Computed values

crystal & system & functional & Al-I internuclear distance for the bond formed in going from reactants to products [angstrom] & Mayer bond order (MBO) of the Al–I bond created during the reaction \\
\hline
product complex (PC) for the ligand exchange NbI5(g) + Al(CH3)3(g) → Nb(CH3)I4(g) + Al(CH3)2I(g) & singlet spin state & ωB97X-D3(BJ) & 2.64 & 0.60 \\